Computed values

Compound; Space group; Method; ΔE_f [eV atom⁻¹]
trigonal Ni₃PdInBi; P3m1; PBEsol; -0.07